Calculated properties

formula  space group  system  theory  surface energy [J/m²]
alpha-Ga2O3  R-3c  (0001) surface, 9.0 Å film  MACE-MPA-0+D3(BJ) (machine-learned potential)  1.4